DFT results

When the reaction Al* + F* + Hacac(g) → Al(acac)* + HF(g) at a top Al atom (originally bonded to 3 O and 3 F) on fluorinated α-Al2O3(0001) with 15.3 F/nm² (cell area 1.37 nm²) is calculated with ωB97M-V//r2SCAN+rVV10 (remark: not checked against measurements), the reaction energy of ligand uptake is 1.31 eV.

When the reaction Hf(tfac)3* + Htfac(g) → Hf(tfac)4* + H* (on O) (tfac = trifluoroacetylacetonate) at a top Hf atom (originally bonded to 5 O) on clean surface of amorphous HfO2 (cell area 1.19 nm²) is calculated with r2SCAN+rVV10 (remark: not checked against measurements; a state may be metastable; crowded by its periodic images; one patch of a glass that a learned potential made), the reaction energy of ligand uptake is -0.69 eV.

We ran HSE06-D3(BJ)//r2SCAN+rVV10 on the reaction AlCl2* + F* + SiCl4(g) → AlCl3* + SiFCl3(g) at a top Al atom (originally bonded to 5 F) on AlF3 (amorphous) (cell area 1.39 nm²) (remark: not checked against measurements; a state may be metastable; one site of one small amorphous model) and found that its reaction energy of ligand uptake is 0.31 eV.